DFT results

r2SCAN+SOC run on tetragonal Ba2Mg4Sn3Sb (P-4m2), neutral Sb on the Mg site (SbMg) (site 1 of 3), 40-atom cell, from the pure elements (remark: doubtful: it includes the strain energy of another functional's geometry) finished: E_f = 1.1 eV
DFT-r2SCAN run on cubic Ir7Zn (Fm-3m), neutral Zn on the Ir site (ZnIr) (next to 12 Ir), 32-atom cell, Ir-rich (remark: doubtful) finished: E_f = 0.8 eV